Calculations on a wurtzite-type AlN(0001) capacitor with O-terminated RuO2(100) electrodes at zero bias (8 cation monolayers, rutile-phase RuO2 epitaxially strained to the film, monodomain) with r²SCAN+rVV10 (remark: not checked against measurements; an electrode reconstructed; an interface reacted) yield an out-of-plane polarisation at the film centre normalised to the bulk value of 97 %. Calculations on a shorted capacitor of tetragonal (P4mm) PbZr0.5Ti0.5O3 (001) between NbO2-ended SrNbO3(001) electrodes (17 cation planes thick, ending in PbO, ordered alloy, cubic perovskite SrNbO3 strained to fit the film, abrupt single-domain model) with r²SCAN+rVV10 (remark: not checked against measurements; carriers spilled into the film in r2SCAN+rVV10, so barriers and fields reflect a pinned band edge, not the interface) yield an out-of-plane polarisation at the film centre normalised to the bulk value of 95 %. Calculations on cation-anion co-doped m-HfO2 (P21/c), Y on 3.12% of cation sites, F on 1.56% of anion sites (zero stress, one Hf31YO63F special quasirandom structure (SQS)) with r²SCAN+rVV10 yield a monoclinic angle β of 99.2 deg and a cell volume normalized per cation site of 34.46 Å^3. With ωB97M-V/C-PCM//B3LYP-D4, we obtain for aqueous Si–C hydrolysis by H2O in SiC or SiCO modeled as a Si(OH)3-CH2SiH3 cluster (in neat water with 2 additional explicit waters, direct route without adduct formation) (remark: this method missed its lab check) a Gibbs free energy barrier at 25 °C (largest rise from the reactants or any preceding minimum) of 197.4 kJ/mol and a log10(k_Eyring/s⁻¹) per bond at 25 °C in pure water of -21.8.